Computed values

1. monoclinic ZrO2 (space group P21/c), Ga on Zr's site next to Sc on Zr's site, charge -1, spin 1/2, about C1 symmetry, nucleus: Zr with 7 O at 2.05 to 2.27 Å, 3.68 Å from the atom with the most spin: HSE06 (remark: this charge is never the stable one; the isotropic part is numerically unsure by about 3 MHz; the isotropic part lacks core polarization) principal ⁹¹Zr hyperfine value (smallest in size) 0.51 MHz, principal ⁹¹Zr hyperfine value (middle in size) 0.84 MHz, principal ⁹¹Zr hyperfine value (largest in size) 0.92 MHz